DFT results

- tetragonal (P42/nmc) phase of Hf0.5Zr0.5O2 doped with Sr on 6.25% of cation sites, with 3.12% of the O sites vacant for charge compensation, epitaxially strained to the (001) plane of the polar phase at 0% biaxial strain, in its own lowest-energy orientation, single Hf15Zr15Sr2O62 SQS: LDA (remark: the same calculation in r2SCAN+rVV10 missed its lab check; the tetragonal cell is distorted, and is tetragonal only on average) average clamped static dielectric constant 30.5, clamped out-of-plane static dielectric constant with the c axis lying in the film plane 33.6, minimum principal static dielectric constant (clamped, constant strain) 25.8, intermediate principal value of the clamped static dielectric tensor 29.0, largest principal static relative permittivity ε^S 36.6
- Rh (space group Fm-3m), free-standing 3.04 nm thick (100) film, 16 atomic layers, 300 K, current along [011], by projection on atomic spheres: r²SCAN ballistic conductance projected onto layer 7 from the top, normalized to the total 6.2 %, ballistic conductance projected onto layer 8 from the top, normalized to the total 6.2 %
- amorphous phase of InGaZnO4 (3 K/ps quench), In atom (bonded to 6 O; 3.91 Å from the defect) at an O vacancy (charge +2; the missing O was bonded to 1 In, 1 Ga and 1 Zn; nearest metals Zn at 2.3 Å, Zn at 2.8 Å, Ga at 3.0 Å, Ga at 3.0 Å and In at 3.2 Å): LAK on r2SCAN geometries (remark: such values missed their lab check, which had only other elements; a learned potential made the glass) ¹¹⁵In NMR quadrupolar coupling parameter C_Q 198 MHz
- gas-phase reaction Co(dmap)2 + H2O → Co(OH)(dmap) + Hdmap, dmap: 1-dimethylamino-2-propoxo: ωB97M-V//PBE0-D3(BJ) (remark: not checked against measurements; the saddle lies below the separated products; spin-contaminated; the products need a change of spin; the barrier from the reactants' complex may be much higher) ΔH‡ (298 K), one step, relative to separated reactants 11.2 kJ/mol, one-step Gibbs free energy barrier at 298 K and 1 bar relative to the separated reactants 58 kJ/mol, one-step Gibbs free energy barrier at 500 K and 1 bar relative to the separated reactants 89 kJ/mol, one-step Gibbs free energy barrier at 700 K and 1 bar relative to the separated reactants 121 kJ/mol